First-principles data

VCo5Ga4 in P4/mmm | r²SCAN (remark: metallic, and in good metals electrons carry most of the heat) | ratio of bulk modulus to shear modulus: 2.09 | longitudinal sound velocity vL: 5.87 km s⁻¹ | shear-wave speed cs: 3.17 km s⁻¹ | average sound velocity: 3.54 km s⁻¹ | Debye temperature TD: 463 K | minimal lattice thermal conductivity (k_min): 1.3 W/(m K)
Fe3Co2Ir3 in Pmmm | r²SCAN (remark: metallic, and in good metals electrons carry most of the heat) | ratio of bulk modulus to shear modulus: 3.11 | longitudinal sound velocity vL: 4.94 km s⁻¹ | shear-wave speed cs: 2.35 km s⁻¹ | average sound velocity: 2.64 km s⁻¹ | Debye temperature TD: 334 K | minimal lattice thermal conductivity (k_min): 0.97 W/(m K)
PdAl4Ge in I41/amd | r²SCAN (remark: metallic, and in good metals electrons carry most of the heat) | ratio of bulk modulus to shear modulus: 2.27 | longitudinal sound velocity vL: 5.84 km s⁻¹ | shear-wave speed cs: 3.07 km s⁻¹ | average sound velocity: 3.44 km s⁻¹ | Debye temperature TD: 392 K | minimal lattice thermal conductivity (k_min): 0.98 W/(m K)
BaCaMg2Ga2 in P-3m1 | r²SCAN (remark: metallic, and in good metals electrons carry most of the heat) | ratio of bulk modulus to shear modulus: 1.42 | longitudinal sound velocity vL: 4.31 km s⁻¹ | shear-wave speed cs: 2.60 km s⁻¹ | average sound velocity: 2.87 km s⁻¹ | Debye temperature TD: 281 K | minimal lattice thermal conductivity (k_min): 0.57 W/(m K)
Ba2Sr3CaTe6 in C2/m | r2SCAN+rVV10 | ratio of bulk modulus to shear modulus: 1.64 | longitudinal sound velocity vL: 3.64 km s⁻¹ | shear-wave speed cs: 2.11 km s⁻¹ | average sound velocity: 2.34 km s⁻¹ | Debye temperature TD: 207 K | minimal lattice thermal conductivity (k_min): 0.39 W/(m K)
Rb2TaTe3 in P-1 | r2SCAN+rVV10 | ratio of bulk modulus to shear modulus: 2.20 | longitudinal sound velocity vL: 2.16 km s⁻¹ | shear-wave speed cs: 1.15 km s⁻¹ | average sound velocity: 1.28 km s⁻¹ | Debye temperature TD: 110 K | minimal lattice thermal conductivity (k_min): 0.21 W/(m K)
Sr2InGaS5 in Cmc21 | r²SCAN | ratio of bulk modulus to shear modulus: 2.34 | longitudinal sound velocity vL: 4.39 km s⁻¹ | shear-wave speed cs: 2.29 km s⁻¹ | average sound velocity: 2.56 km s⁻¹ | Debye temperature TD: 267 K | minimal lattice thermal conductivity (k_min): 0.61 W/(m K)
Zr4SnGeC2 in P-6m2 | r²SCAN (remark: metallic, and in good metals electrons carry most of the heat) | ratio of bulk modulus to shear modulus: 1.58 | longitudinal sound velocity vL: 6.21 km s⁻¹ | shear-wave speed cs: 3.64 km s⁻¹ | average sound velocity: 4.04 km s⁻¹ | Debye temperature TD: 465 K | minimal lattice thermal conductivity (k_min): 1.1 W/(m K)
C13H9ClOS in P21 | r2SCAN+rVV10 | ratio of bulk modulus to shear modulus: 2.34 | longitudinal sound velocity vL: 3.43 km s⁻¹ | shear-wave speed cs: 1.79 km s⁻¹ | average sound velocity: 2.00 km s⁻¹ | Debye temperature TD: 270 K | minimal lattice thermal conductivity (k_min): 0.80 W/(m K)
Sc7Mg2 in P-31m | r²SCAN (remark: metallic, and in good metals electrons carry most of the heat) | ratio of bulk modulus to shear modulus: 2.16 | longitudinal sound velocity vL: 5.54 km s⁻¹ | shear-wave speed cs: 2.96 km s⁻¹ | average sound velocity: 3.31 km s⁻¹ | Debye temperature TD: 338 K | minimal lattice thermal conductivity (k_min): 0.75 W/(m K)
Y3Zr3NbN8 in R-3m | r²SCAN (remark: metallic, and in good metals electrons carry most of the heat) | ratio of bulk modulus to shear modulus: 1.40 | longitudinal sound velocity vL: 8.02 km s⁻¹ | shear-wave speed cs: 4.85 km s⁻¹ | average sound velocity: 5.36 km s⁻¹ | Debye temperature TD: 669 K | minimal lattice thermal conductivity (k_min): 1.7 W/(m K)
Cs2PdC2 in P-3m1 | r²SCAN | ratio of bulk modulus to shear modulus: 2.57 | longitudinal sound velocity vL: 3.28 km s⁻¹ | shear-wave speed cs: 1.66 km s⁻¹ | average sound velocity: 1.86 km s⁻¹ | Debye temperature TD: 179 K | minimal lattice thermal conductivity (k_min): 0.39 W/(m K)
C4H3BF2LiNO4 in Pnma | r2SCAN+rVV10 | ratio of bulk modulus to shear modulus: 2.40 | longitudinal sound velocity vL: 3.85 km s⁻¹ | shear-wave speed cs: 1.99 km s⁻¹ | average sound velocity: 2.23 km s⁻¹ | Debye temperature TD: 299 K | minimal lattice thermal conductivity (k_min): 0.89 W/(m K)
CuIn5S8 in F-43m | r²SCAN | ratio of bulk modulus to shear modulus: 2.66 | longitudinal sound velocity vL: 4.89 km s⁻¹ | shear-wave speed cs: 2.45 km s⁻¹ | average sound velocity: 2.74 km s⁻¹ | Debye temperature TD: 291 K | minimal lattice thermal conductivity (k_min): 0.69 W/(m K)
double perovskite Ba2MgWO6 in Fm-3m | r²SCAN | ratio of bulk modulus to shear modulus: 1.65 | longitudinal sound velocity vL: 5.83 km s⁻¹ | shear-wave speed cs: 3.38 km s⁻¹ | average sound velocity: 3.75 km s⁻¹ | Debye temperature TD: 470 K | minimal lattice thermal conductivity (k_min): 1.2 W/(m K)
LaY5Al6 in Immm | r²SCAN (remark: metallic, and in good metals electrons carry most of the heat) | ratio of bulk modulus to shear modulus: 2.05 | longitudinal sound velocity vL: 4.93 km s⁻¹ | shear-wave speed cs: 2.68 km s⁻¹ | average sound velocity: 2.99 km s⁻¹ | Debye temperature TD: 309 K | minimal lattice thermal conductivity (k_min): 0.69 W/(m K)
Sc2ZrSnC in P4/mmm | r²SCAN (remark: metallic, and in good metals electrons carry most of the heat) | ratio of bulk modulus to shear modulus: 1.38 | longitudinal sound velocity vL: 6.49 km s⁻¹ | shear-wave speed cs: 3.94 km s⁻¹ | average sound velocity: 4.35 km s⁻¹ | Debye temperature TD: 489 K | minimal lattice thermal conductivity (k_min): 1.1 W/(m K)
Zr2PdGa8 in P4/mmm | r²SCAN (remark: metallic, and in good metals electrons carry most of the heat) | ratio of bulk modulus to shear modulus: 2.58 | longitudinal sound velocity vL: 4.65 km s⁻¹ | shear-wave speed cs: 2.35 km s⁻¹ | average sound velocity: 2.63 km s⁻¹ | Debye temperature TD: 304 K | minimal lattice thermal conductivity (k_min): 0.78 W/(m K)
Th3PN3 in R-3 | r²SCAN | ratio of bulk modulus to shear modulus: 2.10 | longitudinal sound velocity vL: 4.53 km s⁻¹ | shear-wave speed cs: 2.45 km s⁻¹ | average sound velocity: 2.73 km s⁻¹ | Debye temperature TD: 294 K | minimal lattice thermal conductivity (k_min): 0.69 W/(m K)
Cu2HgSnTe2Se2 in C2 | r2SCAN+rVV10 | ratio of bulk modulus to shear modulus: 2.79 | longitudinal sound velocity vL: 3.57 km s⁻¹ | shear-wave speed cs: 1.76 km s⁻¹ | average sound velocity: 1.97 km s⁻¹ | Debye temperature TD: 196 K | minimal lattice thermal conductivity (k_min): 0.44 W/(m K)
Ti9SnO20 in C2/m | r²SCAN | ratio of bulk modulus to shear modulus: 1.98 | longitudinal sound velocity vL: 8.62 km s⁻¹ | shear-wave speed cs: 4.74 km s⁻¹ | average sound velocity: 5.28 km s⁻¹ | Debye temperature TD: 716 K | minimal lattice thermal conductivity (k_min): 2.1 W/(m K)
Pd12Au3Sb in P4/mmm | r²SCAN (remark: metallic, and in good metals electrons carry most of the heat) | ratio of bulk modulus to shear modulus: 4.16 | longitudinal sound velocity vL: 4.15 km s⁻¹ | shear-wave speed cs: 1.77 km s⁻¹ | average sound velocity: 2.00 km s⁻¹ | Debye temperature TD: 238 K | minimal lattice thermal conductivity (k_min): 0.68 W/(m K)
Mg2NiO4 in Imma | r2SCAN+U | ratio of bulk modulus to shear modulus: 2.28 | longitudinal sound velocity vL: 7.91 km s⁻¹ | shear-wave speed cs: 4.16 km s⁻¹ | average sound velocity: 4.65 km s⁻¹ | Debye temperature TD: 642 K | minimal lattice thermal conductivity (k_min): 1.9 W/(m K)
Sr3Ir4Ga2 in C2/m | r²SCAN (remark: metallic, and in good metals electrons carry most of the heat) | ratio of bulk modulus to shear modulus: 2.69 | longitudinal sound velocity vL: 3.78 km s⁻¹ | shear-wave speed cs: 1.89 km s⁻¹ | average sound velocity: 2.12 km s⁻¹ | Debye temperature TD: 223 K | minimal lattice thermal conductivity (k_min): 0.52 W/(m K)